Calculated properties

At the r2SCAN+rVV10 level, TlYTe2 (P-3m1) shows a ρ of 6.56 g/cm³ and a cohesive energy Ec of 4.14 eV/atom. In the lab, TlYTe2 (α-NaFeO2 type, R-3m) shows a density of 6.49 g/cm³ (X-ray density). At the HSE06 level, B2 potassium fluoride shows a computed minimum vertical gap between the valence and conduction bands of 8.62 eV, a ρ of 2.88 g/cm³ and a formation energy with respect to competing phases of 96 meV/atom. When KF (halite type, Fm-3m) is measured, the density is 2.524 g/cm³ (X-ray density). When KF (rocksalt, Fm-3m) is measured, the band gap is 10.7 eV.